DFT results

According to LAK on r2SCAN geometries, an In atom (bonded to 5 O; to 6 O without the defect; 3.66 Å from the defect) at interstitial H (charge -1; as a hydroxyl; nearest metals In at 2.5 Å, In at 2.6 Å, In at 2.8 Å, In at 2.9 Å and In at 3.3 Å) in amorphous In2O3 (remark: such values missed their lab check, which had only other elements; a learned potential made the glass; it may ionize in a larger cell; metals trap two of the electrons, and in HSE06 such forms are almost never as stable as charge +1; the sign means little, as η is near 1) has a ¹¹⁵In nuclear quadrupole coupling constant (C_Q) of 199 MHz. At the LAK on r2SCAN geometries level, an In atom (bonded to 6 O at 2.07 to 2.37 Å) in amorphous oxide of In and Ga in the atomic ratio 3:1 (defect-free, quenched sample 7) (remark: such values missed their lab check, which had only other elements; a learned potential made the glass) shows a ¹¹⁵In nuclear quadrupole coupling constant (C_Q) of -195 MHz. At the r2SCAN with semicore states level, an In atom (bonded to 6 O at 2.11 to 2.33 Å) in amorphous In-Zn oxide (In:Zn = 2:1) (defect-free, quenched sample 4) (remark: such values missed their lab check, which had only other elements; a learned potential made the glass) shows a ¹¹⁵In nuclear quadrupole coupling constant (C_Q) of 91 MHz. According to LAK on r2SCAN geometries, an In atom (bonded to 6 O at 2.09 to 2.35 Å) in amorphous multicomponent oxide with In, Ga and Zn cations in a mole ratio of 10:1:1 (defect-free, quenched sample 7) (remark: such values missed their lab check, which had only other elements; a learned potential made the glass) has a ¹¹⁵In nuclear quadrupole coupling constant (C_Q) of 232 MHz. According to LAK on r2SCAN geometries, an In atom (bonded to 6 O; 2.77 Å from the defect) at an O vacancy with one H 2.0 Å away (charge -1; as H on metal; the missing O was bonded to 3 In and 1 Ga; the metals nearest to the vacant site are Ga at 1.8 Å, In at 1.8 Å, In at 2.2 Å, In at 2.4 Å and Ga at 3.8 Å) in amorphous multicomponent oxide with In, Ga and Zn cations in a mole ratio of 3:2:1 (remark: such values missed their lab check, which had only other elements; a learned potential made the glass; it may ionize in a larger cell; metals trap two of the electrons, and in HSE06 such forms are almost never as stable as charge +1) has a ¹¹⁵In nuclear quadrupole coupling constant (C_Q) of 153 MHz. At the r2SCAN with semicore states level, an In atom (bonded to 6 O at 2.13 to 2.28 Å) (the lower in coupling of 2 such) in amorphous oxide of In and Zn in the atomic ratio 5:1 (defect-free, quenched sample 5) (remark: such values missed their lab check, which had only other elements; a learned potential made the glass) shows a ¹¹⁵In nuclear quadrupole coupling constant (C_Q) of 62 MHz. At the LAK on r2SCAN geometries level, an In atom (bonded to 5 O; 3.34 Å from the defect) at interstitial H (charge -1; as H on metal; nearest metals Ga at 1.7 Å, In at 2.2 Å, In at 2.8 Å, Ga at 2.9 Å and Ga at 3.1 Å) in amorphous In-Ga oxide (In:Ga = 2:1) (remark: such values missed their lab check, which had only other elements; a learned potential made the glass; the structure isn't a minimum in HSE06; usually not the lowest form at this charge) shows a ¹¹⁵In nuclear quadrupole coupling constant (C_Q) of 183 MHz. According to HSE06 on r2SCAN geometries, an In atom (bonded to 6 O; 3.62 Å from the defect) at interstitial H (charge -1; as a hydroxyl; nearest metals In at 2.3 Å, In at 2.5 Å, Zn at 2.5 Å, Zn at 2.6 Å and Zn at 2.7 Å) in amorphous In-Ga-Zn oxide (In:Ga:Zn = 2:1:3) (remark: such values missed their lab check, which had only other elements; a learned potential made the glass; metals trap two of the electrons, and in HSE06 such forms are almost never as stable as charge +1) has a ¹¹⁵In nuclear quadrupole coupling constant (C_Q) of 186 MHz. According to DFT (r2SCAN), an In atom (with a share of the trapped electrons; neighbours O at 2.07, 2.12, 2.14 and 2.16 Å; nearest metal In at 3.02 Å; 1.91 Å from the defect) at an O vacancy (charge 0; the missing O was bonded to 2 In and 2 Zn; nearest metals In at 1.8 Å, In at 1.9 Å, Zn at 2.0 Å, Zn at 2.6 Å and Ga at 3.7 Å) in amorphous multicomponent oxide with In, Ga and Zn cations in a mole ratio of 5:1:6 (remark: such values missed their lab check, which had only other elements; a learned potential made the glass) has a ¹¹⁵In nuclear quadrupole coupling constant (C_Q) of 85 MHz and an EFG asymmetry parameter η of 0.78. At the r2SCAN with semicore states level, an In atom (bonded to 5 O at 2.00 to 2.35 Å) in amorphous multicomponent oxide with In, Ga and Zn cations in a mole ratio of 2:3:1 (defect-free, quenched sample 4) (remark: such values missed their lab check, which had only other elements; a learned potential made the glass) shows a ¹¹⁵In nuclear quadrupole coupling constant (C_Q) of -304 MHz. According to DFT (r2SCAN), an In atom (bonded to 4 O; to 5 O without the defect; 2.49 Å from the defect) at interstitial H (charge +1; as a hydroxyl; nearest metals In at 2.5 Å, Ga at 2.6 Å, Zn at 2.6 Å, In at 2.6 Å and In at 2.7 Å) in amorphous multicomponent oxide with In, Ga and Zn cations in a mole ratio of 3:1:1 (remark: such values missed their lab check, which had only other elements; a learned potential made the glass) has a ¹¹⁵In nuclear quadrupole coupling constant (C_Q) of -330 MHz and an EFG asymmetry parameter η of 0.56. At the LAK on r2SCAN geometries level, an In atom (with a share of the trapped electrons; neighbours O at 2.10, 2.14 and 2.34 Å; H at 2.43 Å; nearest metal Ga at 2.48 Å; 1.84 Å from the defect) at an O vacancy holding one H (charge -1; as H on metal; the missing O was bonded to 1 In and 2 Ga; nearest metals In at 1.8 Å, Ga at 2.0 Å, Ga at 2.2 Å, Ga at 3.3 Å and Ga at 3.5 Å) in amorphous oxide of In and Ga in the atomic ratio 1:5 (remark: such values missed their lab check, which had only other elements; a learned potential made the glass; metals trap two of the electrons, and in HSE06 such forms are almost never as stable as charge +1) shows a ¹¹⁵In nuclear quadrupole coupling constant (C_Q) of -469 MHz and an EFG asymmetry parameter η of 0.58. At the HSE06 on r2SCAN geometries level, an In atom (bonded to 6 O; 3.43 Å from the defect) at interstitial H (charge +1; as a hydroxyl; nearest metals Zn at 2.5 Å, In at 2.6 Å, In at 2.6 Å, In at 2.7 Å and In at 3.1 Å) in amorphous oxide of In and Zn in the atomic ratio 1:1 (remark: such values missed their lab check, which had only other elements; a learned potential made the glass; includes a lasting rearrangement of the glass) shows a ¹¹⁵In nuclear quadrupole coupling constant (C_Q) of 185 MHz. At the LAK on r2SCAN geometries level, an In atom (bonded to 5 O at 2.06 to 2.19 Å) in amorphous oxide of In and Ga in the atomic ratio 1:1 (defect-free, quenched sample 5) (remark: such values missed their lab check, which had only other elements; a learned potential made the glass; the sign means little, as η is near 1) shows a ¹¹⁵In nuclear quadrupole coupling constant (C_Q) of -90 MHz. At the LAK on r2SCAN geometries level, an In atom (bonded to 6 O at 2.03 to 2.30 Å) in amorphous oxide of In and Ga in the atomic ratio 1:2 (defect-free, quenched sample 4) (remark: such values missed their lab check, which had only other elements; a learned potential made the glass) shows a ¹¹⁵In nuclear quadrupole coupling constant (C_Q) of 214 MHz.